Computed values

formula; case; functional; remark; transition-state energy (relative to the separated reactants) [eV]; activation barrier (from the adsorbed state) [eV]
a-SiO2 (4.1 OH/nm²); "reaction [C4H12NSi]* + Mo(CO)6 → [C4H12NSi]Mo(CO)5* + CO at a full inhibitor layer of bis(dimethylamino)dimethylsilane (bound by SiMe2(NMe2)2 + H* → SiC4H12N* + C2H7N; 2.1 per nm²), less one molecule per cell,, A = 1.45 nm² per cell"; HSE06-D3(BJ)//r²SCAN+rVV10; "not checked against measurements; an unconfirmed saddle; one patch of a glass that a learned potential made; the reference layer relaxed to a lower form; the slab has a lower form"; 1.17; 1.86